Computed values

| compound | symmetry | functional | formation energy from the elements [eV/atom] |
|---|---|---|---|
| HfNi6Sn intermetallic | P4/mmm | optB88-vdW | -0.3 |